DFT results

formula  case  theory  remark  result
amorphous phase of InGaZnO4 (270 K/ps quench)  O atom (neighbours Zn at 1.92 Å (which has 4 O), Zn at 2.08 Å (4 O), In at 2.16 Å (5 O), In at 2.28 Å (5 O); 3.24 Å from the defect) at an O vacancy (charge +2; the missing O was bonded to 1 In, 1 Ga and 1 Zn; nearest metals In at 2.6 Å, Zn at 2.7 Å, Zn at 2.8 Å, Ga at 2.9 Å and In at 3.1 Å), spectrum broadened by 1 eV, photon energies calibrated using the experimental ZnO peak  r2SCAN with a full core hole  not checked against measurements; a learned potential made the glass; includes a lasting rearrangement of the glass  X-ray absorption cross-section σ at O K-edge peak 1 of 3 1.00 Mb; X-ray absorption cross-section σ at the 2nd of 3 O K-edge peaks 0.84 Mb; oxygen K-edge X-ray absorption cross section at peak 3 of 3 0.38 Mb
amorphous phase of In-Ga-Zn-O with 1:4:1 cation stoichiometry  O atom (neighbours Ga at 1.84 Å (which has 4 O), Ga at 1.86 Å (4 O), Ga at 2.05 Å (5 O), In at 2.50 Å (7 O)), pristine, quenched model 5, 1 eV broadening, energies calibrated against the measured ZnO peak  LAK with a full core hole on r2SCAN geometries  not checked against measurements; a learned potential made the glass  X-ray absorption cross-section σ at O K-edge peak 1 of 2 1.72 Mb; X-ray absorption cross-section σ at the 2nd of 2 O K-edge peaks 0.62 Mb
amorphous In-Zn oxide (In:Zn = 2:1)  mean spectrum of 8 random O atoms, defect-free, quenched sample 7, 1 eV broadening, energy scale calibrated to ZnO's measured peak  r2SCAN with half a core hole  not checked against measurements; a learned potential made the glass  X-ray absorption cross-section σ at O K-edge peak 1 of 2 0.99 Mb; X-ray absorption cross-section σ at the 2nd of 2 O K-edge peaks 0.95 Mb